Calculated properties

## Ga vacancy near the Al$_2$O$_3$/As-terminated In$_{0.5}$Ga$_{0.5}$As(001) interface, 8.3 Å into the In0.5Ga0.5As from interface 1, the upper As-terminated (001) face of In0.5Ga0.5As against Al2O3, at a site bonded to 4 As
HSE06 hybrid DFT results
remark: one site in one model; one charge is only metastable; the defect moves or rebonds away from this site; not converged with the cell's size; a broken-symmetry spin state; this method missed its lab check
Fermi level position above the In$_{0.5}$Ga$_{0.5}$As VBM where the stable charge state changes between 0 and -1: 0.75 eV
E$_{CBM}$(In$_{0.5}$Ga$_{0.5}$As) − ε(0/-1): -0.23 eV
(0/-1) charge transition level above the VBM of amorphous Al$_2$O$_3$: 4.81 eV
E$_{CBM}$(a-Al$_2$O$_3$) − ε(0/-1): 0.63 eV